{"formula": "Ga₂In₃P₅", "sg": "Imm2", "xc": "PET-MAD-S 1.6 (machine-learned potential)", "shear modulus (Hill average) [GPa]": 37.63, "Young's modulus (Hill average) [GPa]": 95.51, "highest zone-centre vibration of the computed cell [cm⁻¹]": 360.5, "Poisson's ratio (Hill average)": 0.269, "Vickers hardness (empirical estimate) [GPa]": 5.682, "longitudinal speed of sound in a polycrystal [km/s]": 5.126}
{"formula": "Al₃GaIn₂P₃N₃", "sg": "Cm", "xc": "SevenNet-0 (machine-learned potential)", "shear modulus (Hill average) [GPa]": 29.17, "Young's modulus (Hill average) [GPa]": 78.27, "highest zone-centre vibration of the computed cell [cm⁻¹]": 522.1, "energy of mixing from In2GaAl3N6 and In2GaAl3P6 in the P31m structure [meV/atom]": 177.3, "Poisson's ratio (Hill average)": 0.342, "Vickers hardness (empirical estimate) [GPa]": 4.405}
{"formula": "Ta₂Ag₃NaSb₂O₁₂", "sg": "R3", "xc": "SevenNet-0 (machine-learned potential)", "shear modulus (Hill average) [GPa]": 72.42, "Young's modulus (Hill average) [GPa]": 190.1, "highest zone-centre vibration of the computed cell [cm⁻¹]": 845.9, "energy of mixing from Ag2TaSbO6 and Na2TaSbO6 in the R-3 structure [meV/atom]": -0.386, "Poisson's ratio (Hill average)": 0.312, "longitudinal speed of sound in a polycrystal [km/s]": 5.870}
{"formula": "Ir₂MoZrSi₂", "sg": "Pmc2₁", "xc": "MACE-MPA-0 (machine-learned potential)", "shear modulus (Hill average) [GPa]": 105.1, "Young's modulus (Hill average) [GPa]": 274.9, "Poisson's ratio (Hill average)": 0.307, "longitudinal speed of sound in a polycrystal [km/s]": 5.734, "transverse speed of sound in a polycrystal [km/s]": 3.025, "elastic Debye temperature [K]": 407.2}
{"formula": "Be₃MgO₄", "sg": "Cm", "xc": "GGA-PBE", "shear modulus (Hill average) [GPa]": 83.53, "Young's modulus (Hill average) [GPa]": 215.4}
{"formula": "RuNbBa₂O₆", "sg": "Fm-3m", "xc": "MACE-MPA-0 (machine-learned potential)", "shear modulus (Hill average) [GPa]": 65.94, "Young's modulus (Hill average) [GPa]": 173.5, "highest zone-centre vibration of the computed cell [cm⁻¹]": 684.2, "energy of mixing from BaNbO3 and BaRuO3 in the Pm-3m structure [meV/atom]": -118.1, "Poisson's ratio (Hill average)": 0.316, "longitudinal speed of sound in a polycrystal [km/s]": 6.014}
{"formula": "BiSb₃S₂Te₄", "sg": "Cm", "xc": "SevenNet-l3i5+D3(BJ) (machine-learned potential)", "shear modulus (Hill average) [GPa]": 16.74, "Young's modulus (Hill average) [GPa]": 43.71, "highest zone-centre vibration of the computed cell [cm⁻¹]": 199.2}
{"formula": "GaIn₃SbN₃", "sg": "Pm", "xc": "PET-OMat-S (machine-learned potential)", "shear modulus (Hill average) [GPa]": 32.27, "Young's modulus (Hill average) [GPa]": 84.35, "highest zone-centre vibration of the computed cell [cm⁻¹]": 586.0}
{"formula": "Na₃LiO₂", "sg": "Ibam", "xc": "GGA-PBE", "shear modulus (Hill average) [GPa]": 10.31, "Young's modulus (Hill average) [GPa]": 28.16, "highest zone-centre vibration of the computed cell [cm⁻¹]": 450.4, "Poisson's ratio (Hill average)": 0.365, "longitudinal speed of sound in a polycrystal [km/s]": 4.979, "transverse speed of sound in a polycrystal [km/s]": 2.295}
{"formula": "AuAgK₄Sb₂", "sg": "C2/m", "xc": "PET-MAD-S 1.6 (machine-learned potential)", "shear modulus (Hill average) [GPa]": 6.58, "Young's modulus (Hill average) [GPa]": 17.43, "highest zone-centre vibration of the computed cell [cm⁻¹]": 185.9, "Poisson's ratio (Hill average)": 0.325, "longitudinal speed of sound in a polycrystal [km/s]": 2.427, "transverse speed of sound in a polycrystal [km/s]": 1.237}
{"formula": "PtTi₃Si₄", "sg": "Pm", "xc": "PET-MAD-S 1.6 (machine-learned potential)", "shear modulus (Hill average) [GPa]": 34.19, "Young's modulus (Hill average) [GPa]": 93.91}
{"formula": "Cu₅Mg₃", "sg": "Amm2", "xc": "EAM (force field)", "shear modulus (Hill average) [GPa]": 30.44, "Young's modulus (Hill average) [GPa]": 82.26}